* F on O's site in amorphous In-Ga oxide (In:Ga = 1:2), charge -1, as a fluoride ion, with two electrons trapped near it, with F bonded to Ga at 1.80 Å: r²SCAN (remark: a learned potential made the glass; in a larger cell the conduction band may take its electrons) harmonic wavenumber of the highest localised defect vibration (host immobilised) 522 cm^-1, Bader effective charge of that F -0.79 e
* Cl_i in a-In-Ga-Zn-O (In:Ga:Zn = 1:3:6), charge -1, as a chloride ion, with Cl bonded to In at 2.46 Å, Zn at 2.50 Å, Zn at 2.53 Å, Zn at 2.73 Å: r²SCAN (remark: a learned potential made the glass) harmonic wavenumber of the highest localised defect vibration (host immobilised) 288 cm^-1, Bader effective charge of that Cl -0.65 e
* F occupying the oxygen site in amorphous 2:3:1 In-Ga-Zn oxide, q = +1, Ga–F–In bridging fluoride, 1.90 Å to Ga and 2.36 Å to In: r²SCAN (remark: a learned potential made the glass) harmonic wavenumber of the highest localised defect vibration (host immobilised) 408 cm^-1, Bader effective charge of that F -0.80 e
* one added water molecule (whole or as two hydroxyls) in amorphous In-Ga oxide (In:Ga = 1:5), charge 0, as two hydroxyls, with O bonded to Ga at 1.92 Å, Ga at 2.02 Å, and O bonded to In at 2.18 Å, In at 2.21 Å: r²SCAN (remark: a learned potential made the glass) harmonic wavenumber of the highest localised defect vibration (host immobilised) 3604 cm^-1, average partial charge of that oxygen from Bader analysis -1.29 e